La2 Mn1 Pt9 in P4/mmm by r2SCAN → DOS within ~0.4 eV of EF 0.631 states/eV per atom, spin polarization around the Fermi energy 4.89 %, maximum spin magnetic moment on a single atom 4.145 μ_B